{"formula": "reaction CH2CHCHCH* + O* → CH2CHCCH* + OH* on the Ru(10-15) surface", "xc": "r2SCAN+rVV10//rev-vdW-DF2", "remark": "the same calculation in rev-vdW-DF2 missed its lab check", "activation barrier from the separately adsorbed reactants [eV]": 1.71}
{"formula": "antiperovskite Ti3InC", "sg": "Pm-3m", "case": "r2SCAN structure", "xc": "LAK + Boltzmann transport with a constant mean free path", "remark": "not checked against measurements", "transverse orbital magnetoresistance Δρ/ρ (averaged over three axes, with field times mean free path at 100 T nm) [%]": 0.21, "transverse orbital magnetoresistance Δρ/ρ (averaged over three axes, with field times mean free path at 1000 T nm) [%]": 15, "longitudinal orbital magnetoresistance Δρ/ρ (averaged over three axes, with field times mean free path at 100 T nm) [%]": 0.020, "longitudinal orbital magnetoresistance Δρ/ρ (averaged over three axes, with field times mean free path at 1000 T nm) [%]": 0.84}
{"formula": "adsorbed Al(CH3CH(CH2)CH3)3I on the Al–Sc-terminated (111) surface of Al3Sc", "xc": "RPBE//rev-vdW-DF2", "remark": "the same calculation in rev-vdW-DF2 missed its lab check; an adsorbate has partly split", "formation energy (against Al(s), CH4(g), HI(g) and H2(g)) [eV]": 8.71}
{"formula": "gas-phase dissociative ionization e⁻ + RuMeCl2 → RuMeCl + Cl⁺ + 2 e⁻", "xc": "PBE0-D3(BJ)//ωB97X-D3(BJ)", "remark": "not checked against measurements; a ground state's spin is unsure", "thermochemical threshold energy at 0 K [eV]": 16.65}
{"formula": "H–Ge(100)(2×1) with one Ge–H bond per dimer atom", "case": "band of the bend of GeH bonded to three Ge (4 modes per cell) at the reacting site before the step Ge-H* + HfCl4 → Ge-HfCl3* + HCl, cell area 1.3 nm²", "xc": "r2SCAN+rVV10", "remark": "not checked against measurements; this method's intensities are noisy on Si and Ge, and weak ones by twofold or more", "infrared intensity (per cell, field normal to the surface) [km/mol]": 1.3}
{"formula": "tetragonal Mo5As4", "sg": "I4/m, tetragonal", "case": "r2SCAN lattice parameters and atomic positions", "xc": "r2SCAN + Boltzmann transport with a constant mean free path", "remark": "this method missed its lab check; a component's sign depends on the scattering that is assumed; the bands' parts of the mean Hall coefficient nearly cancel, so unequal scattering could change even its sign; so anisotropic that a polycrystal's value can lie far from the mean", "ordinary weak-field Hall coefficient at 295 K (negative if electron-like) (field along a) [×10⁻¹⁰ m³/C]": -2.38, "ordinary weak-field Hall coefficient at 295 K (negative if electron-like) (field along c) [×10⁻¹⁰ m³/C]": 4.39, "ordinary weak-field Hall coefficient at 295 K (negative if electron-like) (averaged over directions) [×10⁻¹⁰ m³/C]": -0.119}
{"formula": "(111)-oriented iridium with a clean surface", "case": "etch step CHF3(g) → CHF2 (on 1 Ir) + F (on 1 Ir) (CHF3 breaking its C-F bond), 1.02 nm² surface cell", "xc": "transition-state theory on rev-vdW-DF2//r2SCAN+rVV10", "remark": "not checked against measurements; a structure isn't fully relaxed", "log10 of the rate of crossing the barrier in s⁻¹ (from the gas at 1 Torr, per free site, 25 °C)": -25.5, "log10 of the rate of crossing the barrier in s⁻¹ (from the gas at 1 Torr, per free site, 250 °C)": -13.4, "log10 of the rate of crossing the barrier in s⁻¹ (from the gas at 1 Torr, per free site, 600 °C)": -6.6, "log10 of the rate constant of crossing the barrier in s⁻¹ (from the adsorbed state, 25 °C)": -17.6, "log10 of the rate constant of crossing the barrier in s⁻¹ (from the adsorbed state, 250 °C)": -4.7}
{"formula": "cubic Ag", "sg": "Fm-3m, cubic", "case": "unsupported (111) film with a thickness of 4.98 nm, made, at 300 K, for charge transport in the [10-1] direction in a slab of 21 atomic planes", "xc": "r2SCAN meta-GGA", "remark": "not checked against measurements", "ballistic conductance per width [G₀/nm]": 57.4, "ballistic conductance per cross-sectional area [×10¹⁵ S/m²]": 0.893, "ratio to the bulk's ballistic conductance per area": 0.984, "ratio to the bulk's conductivity (at the same constant relaxation time)": 0.945}
{"formula": "gas-phase dissociative ionization e⁻ + InMe3(OMe2) → InMe2(OMe2) + CH3⁺ + 2 e⁻", "xc": "PBE0-D3(BJ)//ωB97X-D3(BJ)", "remark": "not checked against measurements", "thermochemical threshold energy at 0 K [eV]": 12.70}
{"formula": "amorphous In-Ga oxide (In:Ga = 1:1)", "case": "O atom (bonded to 4 In; 2.64 Å from the defect) at interstitial H (charge -1; as a hydroxyl; nearest metals In at 2.4 Å, In at 2.5 Å, Ga at 2.8 Å, In at 2.9 Å and In at 3.0 Å)", "xc": "r2SCAN meta-GGA", "remark": "not checked against measurements; a learned potential made the glass; it may ionize in a larger cell; metals trap two of the electrons, and in HSE06 such forms are almost never as stable as charge +1; includes a lasting rearrangement of the glass; without the cell's charged background, about 0.2 eV higher per unit of positive charge; with the core hole its sign may differ", "initial-state O 1s binding-energy shift (relative to its element's mean in the defect-free film) [eV]": 0.03, "initial-state O 1s binding-energy shift (relative to the same atom without the defect) [eV]": -0.14}
{"formula": "hydrogen interstitial close to the amorphous Al2O3/amorphous In3GaZn2O8 interface", "case": "0.5 Å inside a-In3GaZn2O8 from interface 1, coordinated by 1 O (q = +1) or by 1 In and 1 Zn (q = -1)", "xc": "TASK", "remark": "one site in one model; one charge is only metastable; the glass itself may hold the carrier; its depth differs with its charge; the same calculation in HSE06 missed its lab check", "transition level above valence band of amorphous In3GaZn2O8 (+1/-1) [eV]": 2.49}
{"formula": "Al–Sc co-doped polar o-phase HfO2 (Pca2_1) with Al on 3.12% and Sc on 3.12% of cation sites, compensated by vacancies on 1.56% of O sites", "case": "zero external stress, single Hf30AlScO63 SQS cell, concerted ferroelectric switching by O migration across the cation layers via Pbcm", "xc": "r2SCAN meta-GGA", "remark": "not checked against measurements", "switching barrier [meV per formula unit]": 191.4, "energy of the reversed state relative to the start, with the dopants left in place [meV per formula unit]": 21.1, "spontaneous polarization (half the charge switched along c) [μC/cm²]": 74.0}
{"formula": "three-Ga-backed N dangling-bond trap near SiO2 on polar-face GaN", "case": "0.9 Å into the GaN from interface 2, the N face, (000-1), of GaN against SiO2, total charge +1, reaction: N-H + H on an anion → bare N + H2", "xc": "HSE06 hybrid DFT", "remark": "one path at one site in one model; more than one step, with one saddle converged; a lower spin state wasn't relaxed; not checked against measurements", "energy of the transition state relative to the neutral dangling bond alone, H2 in the gas and a hole at the valence edge of GaN [eV]": 0.47}
{"formula": "cerium-substituted tetragonal ZrO2 (P42/nmc) with a cation doping level of 12.5% and sequential dopant filling of adjacent cation layers parallel to (100) of the ferroelectric phase", "case": "Zr28Ce4O64 supercell, zero stress", "xc": "r2SCAN+rVV10", "effective coordination number of Ce": 7.3, "mean bond length of Ce [Å]": 2.281, "effective coordination number of Zr": 6.8, "mean bond length of Zr [Å]": 2.166, "effective coordination number of O": 3.4, "mean bond length of O [Å]": 2.177}
{"formula": "HCl on a (2×1)-O overlayer at threefold hollows on Mo(110), θ_O = 1/2 ML", "case": "adsorbed without dissociation, 0.89/nm²", "xc": "rev-vdW-DF2", "remark": "not checked against measurements; at best metastable, as a reacted form is lower in r2SCAN+rVV10", "adsorption energy (negative if bound) [eV]": -0.35}
{"formula": "the gas-phase reaction RuCp(dmpd) → Ru(dmpd) + Cp", "case": "dmpd: 2,4-dimethylpentadienyl", "xc": "ωB97M(2)//PBE0-D3(BJ)", "remark": "not checked against measurements; far from the other functionals", "bond dissociation enthalpy at 298 K [kJ/mol]": 576.9}
{"formula": "monoclinic ZrO2", "sg": "P2_1/c, monoclinic", "case": "S_O center, 3-fold Zr-coordinated O site, mean distance 2.09 Å, total magnetic moment 1 μB for q = +3 and 0 μB for q = +2, metastable configuration for q = +2", "xc": "r2SCAN meta-GGA", "remark": "it has rearranged away from the named sites; one charge is never the lowest (negative U); such energies were too low in their lab check", "vertical emission energy if radiative (electron capture at charge +3) [eV]": 2.70}
{"formula": "gas-phase reaction Si(iPr)Cl3 → SiHCl3 + propene", "xc": "PBE0-D3(BJ)", "remark": "not checked against measurements", "reaction enthalpy at 298 K [kJ/mol]": 147.9, "reaction entropy at 298 K and 1 bar [J/(mol K)]": 169}
{"formula": "reaction MoCp2* + H* → Mo(Cp)* + CpH* on Si-terminated tetragonal MoSi2(112)", "xc": "rev-vdW-DF2", "remark": "this method missed its lab check; the surface itself rearranges; the saddle is only one stage's, and another may be higher; DFT didn't follow the whole path", "activation barrier from the separately adsorbed reactants [eV]": 1.23}
{"formula": "gaseous Ir(CO)(CNMe)", "case": "name: carbonyl(methyl isocyanide)iridium", "xc": "r2SCAN-D4//ωB97X-D3(BJ)", "remark": "not checked against measurements; a ground state's spin is unsure; the ion may have a lower form", "adiabatic ionization energy [eV]": 7.52}
{"formula": "clean (110) facet of W", "case": "reaction MoO2Cl2 → MoO2Cl* + Cl* at a full inhibitor layer of pyridine (bound by pyridine → C5H4N* + ½ H2; 4.7 per nm²), 1.48 nm² supercell", "xc": "optB88-vdW//r2SCAN+rVV10", "remark": "not checked against measurements; other bonds change too; the inhibitors move aside, over an unknown barrier", "reaction energy (from the separated reactants to the adsorbed products) [eV]": -1.55}
{"formula": "amorphous indium gallium zinc oxide with an atomic ratio of In:Ga:Zn = 1:2:1", "case": "Ga atom (bonded to 5 O; 2.95 Å from the defect) at interstitial H (charge -1; as a hydroxyl; nearest metals Ga at 2.4 Å, In at 2.5 Å, Ga at 2.8 Å, Ga at 2.9 Å and In at 3.0 Å)", "xc": "r2SCAN meta-GGA", "remark": "such values missed their lab check; a learned potential made the glass; it may ionize in a larger cell; metals trap two of the electrons, and in HSE06 such forms are almost never as stable as charge +1; includes a lasting rearrangement of the glass", "quadrupole coupling C_Q of ⁷¹Ga [MHz]": -15.6, "field-gradient asymmetry η": 0.64}
{"formula": "amorphous In-Ga oxide (In:Ga = 2:1)", "case": "O atom (bonded to 4 In; 2.70 Å from the defect) at interstitial H (charge -1; as a hydroxyl; nearest metals In at 2.5 Å, Ga at 2.5 Å, In at 2.6 Å, In at 2.6 Å and In at 2.9 Å)", "xc": "r2SCAN meta-GGA", "remark": "not checked against measurements; a learned potential made the glass; it may ionize in a larger cell; metals trap two of the electrons, and in HSE06 such forms are almost never as stable as charge +1; includes a lasting rearrangement of the glass; without the cell's charged background, about 0.2 eV higher per unit of positive charge; with the core hole its sign may differ", "initial-state O 1s binding-energy shift (relative to its element's mean in the defect-free film) [eV]": -0.47, "initial-state O 1s binding-energy shift (relative to the same atom without the defect) [eV]": -0.26}
{"formula": "an adatom of Au on free-standing monolayer MoS2 (2H) under 4% biaxial tension", "xc": "HSE06 hybrid DFT", "remark": "such sites, shapes and spins missed their lab check", "net spin moment (charge +1) [μB]": 0.0, "distance from the Au atom to its nearest neighbour, S (charge +1) [Å]": 2.25, "height of the Au atom above the sheet's outer atomic plane (charge +1) [Å]": 2.18, "Bader charge of the Au atom (charge +1) [e]": 0.34, "net spin moment (charge 0) [μB]": 1, "distance from the Au atom to its nearest neighbour, S (charge 0) [Å]": 2.37}